Simulation summary

PET-OMat-S (machine-learned potential) gives trigonal Ti$_3$WC$_2$As$_2$ [P3m1] a lowest optical phonon at the zone centre (negative if imaginary) of 103.3 cm⁻¹.